According to r2SCAN+rVV10, CuZn₂AlSe₄ in I-42m has a ΔE for the lowest-energy site swap of two unlike atoms of 0.28 eV. According to r2SCAN+rVV10, Cu2MgSiSe4 in I-4 has a mass density of 4.74 g/cc, a ΔE vs. competing phases of 30 meV/atom and a cohesive energy of 3.82 eV atom⁻¹. In experiments on Cu2MgSiSe4 (phase not stated), the density is 4.676 g/cm³ (single crystal, orthorhombic, calculated from X-ray cell). According to r2SCAN, AuZr₂₃N₁₂ in Pmm2 (spin polarisation off) has a volume of 16.2 Å³ per atom. At the HSE06+TS (on r2SCAN+rVV10's structures) level, Mg(IO₃)₂ in P3 (scheme: MBD-FI, parts: layers) shows a HSE06+TS exfoliation energy of 62.1 meV/Å^2. According to r2SCAN, the (1 1 0) surface plane of chalcopyrite AgGaTe₂ (remark: on (110), C next to Ga, H to Te) has a r2SCAN dissociative adsorption energy of CH₄ (adjacent fragments) of 0.83 eV. At the r2SCAN level, the (103) surface of PbLa2O2 in I4/mmm shows a work function Φ of 2.93 eV. At the r2SCAN level, the (1 3 3) surface plane of Mn₈Si in Fmm2 (slab: large) shows an E_ads(O) from r2SCAN of -1.47 eV. At the r2SCAN level, Ta₄VGe₃ in I4/mcm shows a magnetization M of 0.00 Bohr magnetons per atom. According to HSE06, hexagonal InGaO₃ has a theoretical direct band gap of 3.49 eV and a bandgap calculated with spin–orbit coupling (SOC) of 3.26 eV. In the lab, InGaO3 (β-Ga2O3 type, C2/m) shows a band gap of 3.3 eV (approximate). According to r2SCAN, against HSE06's band edges, Nᵢ in orthorhombic BaTiO₃ has a depth of the donor charge transition level from the CBM of 1.80 eV, an acceptor level above the VBM of 2.41 eV and an ionisation energy of the defect's deepest level with respect to the closer band edge of 1.80 eV. At the HSE06 level, Y₇NbSi₈O₂₈ in P1 shows a theoretical electronic band gap of 2.23 eV. At the r2SCAN level, FeSi17N24 in Pm shows a heat of formation of -1.17 eV atom⁻¹.